First-principles data

compound	symmetry	case	method	density of states within about 0.2 eV of the Fermi level [states/eV per atom]
(010)-oriented Ba6 Ir1 O2 surface	#12	d$_{slab}$ = 4.4 Å	PBEsol	0.778